{"formula": "amorphous HfO2 with 6.7 OH per nm²", "case": "reaction O-[C5H13O2Si]* + MoO2Cl2 → O-MoO2Cl* + [C5H13O2Si]Cl* at a full inhibitor layer of trimethoxy(propyl)silane (bound by Si(nPr)(OMe)3 + H* → SiC5H13O2* + CH4O; 2.5 per nm²), less one molecule per cell,, 1.19 nm² cell, gas at 10 Pa", "xc": "transition-state theory on optB88-vdW//r2SCAN+rVV10", "remark": "not checked against measurements; one patch of a glass that a learned potential made; with estimated vibrations", "log10 of the rate constant of the reaction from the adsorbed state in s⁻¹ (400 °C)": 1.2}
{"formula": "amorphous SiO2 with 4.1 OH per nm²", "case": "reaction [C4H10O2Si]H* + HfCl4 → [C4H10O2Si]HfCl3* + HCl at a full inhibitor layer of butyltrihydroxysilane (bound by Si(nBu)(OH)3 + H* → SiC4H11O2* + H2O; 2.8 per nm²), less one molecule per cell,, 1.45 nm² cell, gas at 10 Pa", "xc": "transition-state theory on rev-vdW-DF2//r2SCAN+rVV10", "remark": "not checked against measurements; one patch of a glass that a learned potential made; the slab has a lower form; with estimated vibrations", "log10 of the rate constant of the reaction from the adsorbed state in s⁻¹ (250 °C)": 7.1}
{"formula": "bare Ru(0001)", "case": "reaction [C5H14NSi]* + Hf(NMe2)4 → NMe2* + [C5H14NSi]Hf(NMe2)3* (Hf(NMe2)4 = tetrakis(dimethylamido)hafnium) at a full inhibitor layer of (dimethylamino)trimethylsilane (bound by SiMe3(NMe2) → SiC5H14N* + ½ H2; 1.9 per nm²), 1.57 nm² cell, gas at 10 Pa", "xc": "transition-state theory on rev-vdW-DF2//r2SCAN+rVV10", "remark": "not checked against measurements; from a constrained structure, not a true saddle; with estimated vibrations", "log10 of the rate constant of the reaction from the adsorbed state in s⁻¹ (250 °C)": -11.0}
{"formula": "hydroxylated monoclinic ZrO2(-111), with 4.5 bridging OH per nm²", "case": "reaction C3H9Si* + H2O → C3H10OSi + H* at a full inhibitor layer of (dimethylamino)trimethylsilane (bound by SiMe3(NMe2) + H* → SiC3H9* + C2H7N; 3.0 per nm²), 1.33 nm² cell, gas at 10 Pa", "xc": "transition-state theory on HSE06-D3(BJ)//r2SCAN+rVV10", "remark": "r2SCAN+rVV10 missed its lab check on layers' densities and losses; a lower path may exist; with estimated vibrations", "log10 of the rate constant of the reaction from the adsorbed state in s⁻¹ (250 °C)": -0.3}
{"formula": "clean C54-TiSi2(001)", "case": "reaction SiMe3(NMe2) → SiMe3* + NMe2* (with further changes of bonds; SiMe3(NMe2) = (dimethylamino)trimethylsilane), lateral cell area 1.57 nm², under 10 Pa of gas", "xc": "transition-state theory on optB88-vdW//r2SCAN+rVV10", "remark": "r2SCAN+rVV10 missed its lab check on sticking probabilities; includes a rearrangement of the surface; the slab has a lower form", "log10 of the rate constant of the reaction from the adsorbed state in s⁻¹ (250 °C)": 1.7}
{"formula": "amorphous Al2O3 with 7.2 OH/nm²", "case": "reaction Mo(MeCp)(CO)2(NO) → Mo(MeCp)(CO)(NO)* + CO (Mo(MeCp)(CO)2(NO) = dicarbonyl(methylcyclopentadienyl)(nitrosyl)molybdenum) at a full inhibitor layer of aniline (bound by aniline + OH* → C6H6N* + H2O; 4.5 per nm²), lateral cell area 1.11 nm², under 10 Pa of gas", "xc": "transition-state theory on optB88-vdW//r2SCAN+rVV10", "remark": "not checked against measurements; a structure isn't fully relaxed; a surface atom is drawn up, over an unknown barrier; from a constrained structure, not a true saddle; one patch of a glass that a learned potential made; the slab has a lower form; with estimated vibrations", "log10 of the rate constant of the reaction from the adsorbed state in s⁻¹ (250 °C)": -49.5}
{"formula": "amorphous Si3N4 with 4.3 NH2 and 4.3 NH per nm²", "case": "reaction [C2H3O2]* + WCl5 → Cl* + [C2H3O2]WCl4 at a full inhibitor layer of acetic acid (bound by AcOH + NH2* → C2H3O2* + NH3; 4.3 per nm²), less one molecule per cell,, 1.16 nm² cell, gas at 10 Pa", "xc": "transition-state theory on HSE06-D3(BJ)//r2SCAN+rVV10", "remark": "not checked against measurements; its edge-sharing tetrahedra may be unusually reactive; one patch of a glass that a learned potential made; the slab has a lower form; with estimated vibrations", "log10 of the rate constant of the reaction from the adsorbed state in s⁻¹ (400 °C)": -2.7}
{"formula": "Si(100) (2×1) reconstructed surface with every dimer atom capped by one H", "case": "reaction Mo(MeCp)(CO)2(NO) → MoC8H7NO3* (in which the surface's Si-Si bond parts; Mo(MeCp)(CO)2(NO) = dicarbonyl(methylcyclopentadienyl)(nitrosyl)molybdenum), lateral cell area 1.18 nm², under 10 Pa of gas", "xc": "transition-state theory on rev-vdW-DF2//r2SCAN+rVV10", "remark": "this method missed its lab check on sticking probabilities; a higher saddle may lie on the way; with estimated vibrations", "log10 of the rate constant of the reaction from the adsorbed state in s⁻¹ (250 °C)": -10.8}
{"formula": "bare TiN(100) slab", "case": "reaction [C4H10O3P]* + Mo(PhEt)2 → [C4H10O3P]Mo(PhEt)* + PhEt (Mo(PhEt)2 = bis(ethylbenzene)molybdenum) at a full inhibitor layer of butylphosphonic acid (bound by BuPO3H2 → PC4H10O3* + ½ H2; 5.6 per nm²), lateral cell area 1.78 nm², under 10 Pa of gas", "xc": "transition-state theory on optB88-vdW//r2SCAN+rVV10", "remark": "not checked against measurements; from a constrained structure, not a true saddle; with estimated vibrations", "log10 of the rate constant of the reaction from the adsorbed state in s⁻¹ (250 °C)": -70.2}
{"formula": "clean (111) facet of Cu", "case": "reaction Mo(NMe2)4 → Mo(NMe2)3* + NMe2* (Mo(NMe2)4 = tetrakis(dimethylamido)molybdenum), lateral cell area 0.88 nm², under 10 Pa of gas", "xc": "transition-state theory on rev-vdW-DF2//r2SCAN+rVV10", "remark": "this method missed its lab check on sticking probabilities; crowded by its periodic images; the saddle may be that of another motion", "log10 of the rate constant of the reaction from the adsorbed state in s⁻¹ (250 °C)": 8.5}
{"formula": "amorphous WO3 surface bearing 4.1 OH groups per square nanometer, a model of the native oxide on W metal", "case": "reaction [C2H5O]* + MoO2Cl2 → Cl* + [C2H5O]MoO2Cl at a full inhibitor layer of ethanol (bound by EtOH + OH* → C2H5O* + H2O; 3.4 per nm²), lateral cell area 1.46 nm², under 10 Pa of gas", "xc": "transition-state theory on HSE06-D3(BJ)//r2SCAN+rVV10", "remark": "not checked against measurements; from a constrained structure, not a true saddle; one patch of a glass that a learned potential made; the products lie above the transition state; with estimated vibrations", "log10 of the rate constant of the reaction from the adsorbed state in s⁻¹ (400 °C)": -0.2}
{"formula": "clean (110) facet of W", "case": "reaction MoOF4 → MoF4* + O* at a full inhibitor layer of butanethiol (bound by BuSH → C4H9* + S* + ½ H2; 2.7 per nm²), less one molecule per cell,, lateral cell area 1.48 nm², under 10 Pa of gas", "xc": "transition-state theory on optB88-vdW//r2SCAN+rVV10", "remark": "not checked against measurements; with estimated vibrations", "log10 of the rate constant of the reaction from the adsorbed state in s⁻¹ (400 °C)": 12.4}